First-principles data

r2SCAN+rVV10 predicts that the ligand transfer O* + CCl4 → O-CCl3* + Cl*, which hands Cl to a top Sn atom (originally bonded to 5 O) on bare rutile SnO2(110) (1.29 nm² cell) (remark: sensitive to the slab's thickness; the saddle covers only part of the step; the saddle may be that of another motion) has a transition-state Bader charge of the reacting Sn atom of 2.53 e, a transition-state Bader charge of the reacting O atom of -1.25 e, a transition-state Bader charge of the reacting C atom of 0.49 e and a transition-state Bader charge of the reacting Cl atom of -0.63 e.